{"formula": "reaction Co(EtCp)* → Co(cyclo[C(CHCH3)CHCHCHCH])* + H* on Co/Si-terminated CoSi2(110)", "xc": "RPBE//rev-vdW-DF2", "remark": "this method puts whole depositions too far uphill; the surface itself rearranges", "reaction energy at infinite separation of the adsorbed species [eV]": 0.55}